At the SCAN level, the (001) surface plane of sodium hydrogen fluoride [Pnnm] (8.6-Å-thick slab) shows an E_vac − E_VBM of 8.44 eV.
At the HSE level, Ti substituting for V in NaCaVO4 [Cmcm] (1 in 4) shows a net spin magnetisation per cell of 1 Bohr magnetons.
At the r²SCAN level, a sheet of SnGeS2Se2 [P21/m] (4 ML) shows an E_vac − E_VBM of 6.11 eV.
According to N12, substitutional gallium on the boron site in AlB2-type vanadium diboride [P6/mmm] (1 in every 16 substituted) has a mean density of states in a window of roughly ±0.4 eV centred on E_F of 0.431 states/eV per atom.
At the B3PW91 level, Sn2Pt2S5Se3 [Pm] shows a calculated widest DOS gap near the Fermi level E_F of 1.745 eV and a calculated HOMO-LUMO energy gap ΔE_HL of 1.745 eV.
At the GGA-PBEsol level, a (010) film of VHf3NbC5 (thickness: approx. 9 Å, indexing: ordered cell, substitution: Ti for outermost Nb) shows a workfunction of 4.02 eV.
At the GGA-PBEsol level, the (010) surface plane of NbCoAs [Pnma] (3.7-Å-thick slab) shows a mean density of states in a window of roughly ±0.2 eV centred on E_F of 0.664 states/eV per atom.
At the rMS-RPBEl level, the (100) surface of La5CoAu2 [Pbam] (13.5 Å film) shows a workfunction of 2.39 eV.